DFT results

compound, space group, theory, calculated largest energy gap near the Fermi level [eV], calculated E_gap (HOMO-LUMO) [eV]
InAlPSb, Pmc21, HSE06, 1.095, 1.095